{"compound": "ordered In0.75Ga0.25Sb", "space_group": "P3m1", "system": "+4.5% biaxial strain in the (0001) plane, other dimensions held", "method": "DFT-PBEsol", "mean distance to the nearest neighbour [Å]": 2.830, "shortest distance from In to its first shell of neighbours [Å]": 2.872, "longest distance from In to its first shell of neighbours [Å]": 2.888}
{"compound": "PtSe2", "system": "2D sheet, +2.4% uniaxial strain in its plane, at right angles to a shortest lattice vector", "method": "DFT-PBEsol", "mean distance to the nearest neighbour [Å]": 2.501, "height between the outermost atoms [Å]": 2.556, "shortest distance from Pt to its first shell of neighbours [Å]": 2.501, "longest distance from Pt to its first shell of neighbours [Å]": 2.516, "transverse strain in the plane [%]": -0.663}
{"compound": "Mg4Sb2Se", "space_group": "P4/mmm", "system": "on the lattice of Mg4As2Se", "method": "DFT (LDA)", "mean distance to the nearest neighbour [Å]": 2.652, "mean distance from the Sb site to its 6 nearest neighbours [Å]": 2.675}
{"compound": "ZnSnO3", "space_group": "C2/m", "system": "+1.6% biaxial strain in the (100) plane, other dimensions held", "method": "DFT-PBE", "mean distance to the nearest neighbour [Å]": 2.006, "shortest distance from Zn to its first shell of neighbours [Å]": 1.952, "longest distance from Zn to its first shell of neighbours [Å]": 2.091}
{"compound": "ordered Ga1.5Al0.5O3", "space_group": "Cm", "system": "+1.5% uniaxial strain along [001], other dimensions held", "method": "DFT-PBE", "mean distance to the nearest neighbour [Å]": 1.886, "shortest distance from O to its first shell of neighbours [Å]": 1.860, "longest distance from O to its first shell of neighbours [Å]": 2.110}
{"compound": "Ni5CuAl6", "space_group": "Cmmm", "system": "+1.2% shear strain between [001] and [100]", "method": "DFT-PBEsol", "mean distance to the nearest neighbour [Å]": 2.470, "shortest distance from Cu to its first shell of neighbours [Å]": 2.492, "longest distance from Cu to its first shell of neighbours [Å]": 2.520}
{"compound": "VSSe", "space_group": "P-6m2", "system": "on the lattice of MoSSe", "method": "PBE+D3(BJ)", "mean distance to the nearest neighbour [Å]": 2.416, "mean distance from the V site to its 6 nearest neighbours [Å]": 2.416}
{"compound": "ordered Mg0.75Cd0.25Te", "space_group": "P-43m", "system": "+3.38% shear strain between [001] and [110]", "method": "DFT-PBE", "mean distance to the nearest neighbour [Å]": 2.814, "shortest distance from Cd to its first shell of neighbours [Å]": 2.859, "longest distance from Cd to its first shell of neighbours [Å]": 2.878}